r2SCAN predicts that an ultrathin sheet of Bi3Sb3Se3TeS5 (remark: doubtful: it includes the strain energy of another functional's geometry) has an enthalpy of mixing from the two-dimensional end members BiSbSeTe2 and BiSbSeS2 of the same structure type of -3.475 meV atom⁻¹.